First-principles data

A (100) film of SrPdAuAs2 (about 9 Å thick (on the ordered crystal's own axes), with Cd for the outermost Au) was studied in SCAN+rVV10, where its work function equals 3.9 eV.
a (001)-oriented H2PdRb2 surface (space group #139) (19.0 Å film) was studied in HISS, where its electron affinity equals 0.5 eV.
Within vdW-DF-cx, Pd2SSe (space group #77) is found to have a density of states within about 0.4 eV of the Fermi level of 0.440 states/eV per atom.
A sheet of F4In2Pb (space group #139) (3 layers) was studied in r2SCAN+rVV10, where its electron affinity equals 3.6 eV.
A nitrogen-for-boron substitution (NB) (3-fold site) in B4CrFe2Mg (space group #47) (1 in 16) was studied in r2SCAN, where its lattice constant a equals 2.988 Å, its lattice constant b equals 2.927 Å, its lattice constant c equals 8.426 Å, its mean distance from the doped site to its 3 nearest neighbours equals 1.635 Å and its change in volume per atom equals 2.085 %.
a (110)-oriented CoPt2 surface (space group #139) (7.6 Å film) was studied in GAM, where its net magnetic moment equals 1.0 μB per atom.
Within r2SCAN+D4, Ba4BiOSb (space group #107) is found to have a hole mass (harmonic mean over directions) of 0.276 m_e.
The (10-10) surface of Ni5Al (space group P-62m) (3.7 Å film) was studied in HSE06 (remark: doubtful), where its work function equals 4.2 eV.